First-principles data

Fe$_4$TiScSi$_4$ (Pmc2$_1$, no. 26), transition: Néel / r²SCAN linear response, Monte Carlo / Néel temperature from linear-response theory 738 K